DFT results

famatinite Cu$_3$SbS$_4$ (space group I$\bar{4}$2m, tetragonal), neutral missing Cu atom ($\mathrm{v_{Cu}}$) (site 1 of 2), 32-atom cell, from the pure elements
functional: r2SCAN
formation energy: 0.74 eV

SnHfGe2 (space group R3m), (11-20) surface, 4.3 Å film
functional: r2SCAN
remark: doubtful: the cells may differ in a second way, such as a distortion that only some of them made, so their differences needn't come from the stated change
work function φ: 3.63 eV

NaAgO (space group I4/mmm, tetragonal), (110) surface, 19.9 Å film
functional: PBEsol
conduction band minimum below the vacuum level: 2.59 eV

ordered Hf$_{0.75}$Zr$_{0.25}$O$_2$ (space group Pmm2, orthorhombic), substitutional In on the Hf site ($\mathrm{In_{Hf}}$) (site 1 of 2), 1 in 6
functional: PET-OMat-S+D3(BJ) (machine-learned potential)
ΔE$_{sub}$: 7.98 eV

GeAsSe, In substituting for Ge (site 2 of 2) in a sheet, 1 in 8
functional: HSE03
calculated width of the largest electronic gap close to E$_F$: 2.179 eV
largest local magnetic moment (spin contribution): 0.142 μB

CdRh2O4 (space group Fd-3m)
functional: PBEsol
highest Γ-point phonon frequency of the simulation cell: 608.0 1/cm

CsRbCaZnBr6 (space group F-43m)
functional: PBE
remark: doubtful: the cell and its end members may not have kept one structure
mixing energy relative to Cs$_2$CaZnBr$_6$ and Rb$_2$CaZnBr$_6$ in the Fm$\bar{3}$m structure: 0.373 meV/atom

MgMn6Sn3Ge3 (space group P-6m2)
functional: PBEsol
density of states N(E) averaged over approximately E$_F$ ± 0.4 eV: 0.628 states/eV per atom
spin polarization near E$_F$: -9.43 %
largest local magnetic moment (spin contribution): 2.180 μB
mixing energy relative to MgMn$_6$Sn$_6$ and MgMn$_6$Ge$_6$ in the P6/mmm structure: 62.19 meV/atom